First-principles data

Crystal  Symmetry  System  Theory  Remark  Density of states within about 0.4 eV of the Fermi level [states/eV per atom]
NiCuAl3  P3m1  germanium-for-aluminum substitution (next to 6 Al, 2 Cu and 3 Ni), 1 out of 18  PBE  doubtful  0.224
Mo3ReS8  Pmm2  -  PBE+D3(BJ)  -  0.241